Q: What does PBEsol+D3(BJ) give for MgZn3S2Te2 (Amm2)?
A: The atomic volume is 23.5 A^3/atom.

Task: estimate the HSE06 result for Ge6SiC (P3m1) (-1.5% biaxial strain in the (0001) plane).
Answer: atomic volume 19.3 A^3/atom

Task: estimate the r2SCAN result for InAlSb2 (R3m).
Answer: atomic volume 32.2 A^3/atom

Task: estimate the r2SCAN result for MgZn2In2Se6 (P1) (-1% biaxial strain in the (100) plane).
Answer: atomic volume 26.2 A^3/atom